Task: estimate the PBEsol result for Mg3STe2 (11-20) (space group P3m1) (4.4-Å-thick slab).
Answer: surface energy 0.30 J m⁻²

Q: What does PBEsol give for Ag2CuSn (010) (space group P2_1/m) (4.6-Å-thick slab)?
A: The surface energy is 0.87 J m⁻².

Task: estimate the PBEsol result for B1 CdSe (110) (8.0-Å-thick slab).
Answer: surface energy 0.52 J m⁻²

Q: What does r²SCAN give for Co2NiSi6 (100) (space group I4/mmm) (7.5-Å-thick slab)?
A: The surface energy is 1.83 J m⁻².

Q: What does rev-vdW-DF2 give for t-LaNbO4 (001) (5.9-Å-thick slab) (remark: doubtful: it includes the strain energy of another functional's geometry)?
A: The surface energy is 0.87 J m⁻².

Task: estimate the PBEsol+D3(BJ) result for the (100) surface of stishovite (SiO2) (space group P42/mnm) (8.4 Å film) (remark: doubtful: it includes the strain energy of another functional's geometry).
Answer: surface energy 1.74 J m⁻²
Measurements on SiO2 (amorphous) find a mean surface energy of 0.26 J/m² (siloxane (Si-O-Si) surface).

Q: What does PBEsol give for A7 Sb (0001) (11.1-Å-thick slab)?
A: The surface energy is 0.29 J m⁻².

Q: What does PBEsol give for face-centered cubic Pb (001) (14.8-Å-thick slab)?
A: The surface energy is 0.40 J m⁻².
Measurements on Pb (fcc, Fm-3m) find a mean surface energy of 0.56 J/m².

Q: What does RPBE give for Cs3BrI2 (110) (space group P4/mmm) (12.5-Å-thick slab) (remark: doubtful: it includes the strain energy of another functional's geometry)?
A: The surface energy is 0.04 J m⁻².

Q: What does PET-OMat-S (machine-learned potential) give for Ni2Cu3 (10-11) (space group R-3m) (4.4-Å-thick slab)?
A: The surface energy is 2.01 J m⁻².

Q: What does LDA give for InGaZnO4 (11-20) (space group R3m) (4.9-Å-thick slab)?
A: The surface energy is 1.44 J m⁻².

Task: estimate the revPBE result for the (001) surface of SrSi2 (space group P4132) (9.8 Å film) (remark: doubtful: it includes the strain energy of another functional's geometry).
Answer: surface energy 0.74 J m⁻²